First-principles data

Within r²SCAN+rVV10, a free-standing (001) film of 6 cation layers cut from monoclinic (P21/c) ZrO2 (2×1 cell, bare, doped with 1 Ti for Zr per 54 Å² cell, dopants in the second cation layer) (remark: not checked against measurements) is found to have a mean change on doping in the bond vectors of cation layer 1 (counted from the face near the dopants) of 0.22 Å, a mean change on doping in the bond vectors of cation layer 2 (counted from the face near the dopants) of 0.23 Å, a mean change on doping in the bond vectors of cation layer 3 (counted from the face near the dopants) of 0.06 Å, a mean change on doping in the bond vectors of cation layer 4 (counted from the face near the dopants) of 0.02 Å, a mean change on doping in the bond vectors of cation layer 5 (counted from the face near the dopants) of 0.01 Å and a mean change on doping in the bond vectors of cation layer 6 (counted from the face near the dopants) of 0.01 Å.

An In atom (bonded to 6 O; 3.72 Å from the defect) at an O vacancy with one H 3.6 Å away (charge -1; as H on metal; the missing O was bonded to 2 In, 1 Ga and 1 Zn; the metals nearest to the vacant site are Zn at 1.8 Å, In at 1.8 Å, Zn at 2.5 Å, In at 2.7 Å and In at 3.5 Å) in a-InGaZnO (In:Ga:Zn = 4:1:1) was studied in HSE06 on r²SCAN geometries (remark: such values missed their lab check, which had only other elements; a learned potential made the glass; it may ionize in a larger cell; metals trap two of the electrons, and in HSE06 such forms are almost never as stable as charge +1), where its quadrupole coupling C_Q of ¹¹⁵In equals 166 MHz.

Si on one Ru site paired with Cl displaced from the center of a second, vacant Ru site in hexagonal Ru (ruthenium) (space group P6_3/mmc, #194) (96-site supercell, 3.70 Å apart, on lattice sites 4.27 Å apart, sharing 3 host neighbours, Cl beside 3 Ru) was studied in RPBE on rescaled r²SCAN geometries (remark: the same calculation in r2SCAN missed its lab check on indium's pairs in Cu and Ag; may include binding to the vacancy beside Cl; the interaction reaches far, so further shells and periodic images may matter), where its binding energy (positive if they attract) equals -0.120 eV.

a free-standing (001) film of 6 cation layers cut from θ (C2/m) Al2O3 (indexed on a 11.8 × 2.9 × 5.6 Å cell, bare) was studied in one-shot HSE06 on r²SCAN+rVV10 orbitals and geometries (remark: this method missed its lab check; the k-mesh can miss a band edge), where its ionisation energy (from the bulk band edge, mean of both faces) equals 10.97 eV.

Within r²SCAN on r²SCAN+rVV10 geometries, an N atom (in C8H24N4Ta; bonded to 2 C and Ta; one of 2 alike) of reacted Ta(NMe2)5 (split into C8H24N4Ta (on Ni and Si) and C2H6N (on Ni and Si)) on bare Pnma-NiSi(010) (shortest cell edge along b) (coverage 0.44 per nm²) (remark: the thin slab distorts; the surface is metastable, as it has a lower form; other products may be lower) is found to have a Bader charge of N (ground state) of -1.25 e and a range of the initial-state N 1s shifts over the like atoms (highest less lowest) of 0.33 eV.

tetragonal TiAl (titanium aluminide) (space group P4/mmm, #123) (L10 structure, in biaxial tension in (110), equal strains in the plane, free along its normal) was studied in r²SCAN (remark: not checked against measurements; in r2SCAN an instability sets in before the peak), where its ideal biaxial strength (first peak of the true stress) equals 22.9 GPa, its engineering biaxial strain at the peak stress equals 22 % and its ratio of the ideal strength to the biaxial modulus equals 0.099.

He interstitial at the 90° Shockley partial dislocation in cubic Si (silicon) (space group Fd-3m, #227) (Burgers vector 1/6⟨112⟩, line along ⟨110⟩, glide plane (111), core structure: glide set, with the single-period reconstruction, one defect per 15.4 Å of line) was studied in HSE06 on r²SCAN geometries (remark: the same calculation in r2SCAN missed its lab check; the clean core has a lower form, which was corrected for), where its binding energy to the dislocation (positive if they attract, charge 0) equals 0.38 eV.

Within PBE0-D3(BJ)/SMD//B3LYP-D4, the reaction of NH2OH, via its O atom, with the SiO2 cluster model Si(OSiH3)2F-OSiH3 that breaks the Si–O bond in aqueous solution (3 further explicit waters, etchant at 1 mol/L, associative path) (remark: this method missed its lab check; in ωB97M-V/SMD it lies below a neighboring minimum, so is no barrier from that side) is found to have a Gibbs energy of the second transition state relative to the separated reactants (H transfer, 25 °C) of 69.6 kJ/mol and a Gibbs energy of the third transition state relative to the separated reactants (Si-O breaks, 25 °C) of 78.3 kJ/mol.